compound & system & theory & remark & result \\
\hline
clean β-Ga₂O₃(010) slab & surface O atom (bonded to Ga, and to Ti of the adsorbate; 0.8 Å above the adsorbate-free surface's top heavy atom) beside the adsorbed product of the step TiCl4 → TiCl3* + Cl*, coverage 0.73 per nm² & r2SCAN on r2SCAN+rVV10 geometries & the surface is metastable, as it has a lower form; the product may have lower forms & Bader charge on O in the ground state -1.09 e; Bader charge on O in the core-hole state, including the charge of the hole -0.69 e \\
m-O₂Zr & Al-Ga pair (AlZr–GaZr), charge 0 & r2SCAN & - & q_Bader(O) for one atom 3.1 Å from the defect center -1.30 e; mean QTAIM charge q(O) of 2 atoms 3.2 Å from the centre of the defect -1.36 e; q_Bader(Zr) for one atom 3.2 Å from the defect center 2.65 e; q_Bader(O) for one atom 3.8 Å from the defect center -1.34 e; q_Bader(O) for one atom 3.9 Å from the defect center -1.45 e; q_Bader(Zr) for one atom 4.1 Å from the defect center 2.66 e \\
α-cristobalite SiO₂(101) slab with single (Q3) silanols at a coverage of 4.9 nm⁻² & surface O atom (bonded to H and Si, and to Al of the adsorbate; 0.1 Å below the adsorbate-free surface's top heavy atom) beside the adsorbed product of the step O-AlEt2* + O3 → O-AlEt(OOOEt)* (earlier: AlEt3 monomer binds at O-H and loses Et as C2H6), coverage 0.61 per nm² & r2SCAN on r2SCAN+rVV10 geometries & the product may have lower forms & Bader charge on O in the ground state -1.52 e; Bader charge on O in the core-hole state, including the charge of the hole -0.95 e \\
clean anatase TiO₂(101) & O atom (in C9H21O3Ti; bonded to C and Ti, and to Ti of the surface; one of 2 alike) of the adsorbed product of the step Ti(OiPr)4 → Ti(OiPr)3* + OiPr*, coverage 0.86 per nm² & r2SCAN on r2SCAN+rVV10 geometries & the product may have lower forms & Bader charge on O in the ground state -1.17 e; Bader charge on O in the core-hole state, including the charge of the hole -0.72 e; adsorbate Bader electron gain in the core-hole state (overstates charge transfer) 0.24; max–min spread in initial-state O 1s chemical shifts among like atoms 0.05 eV \\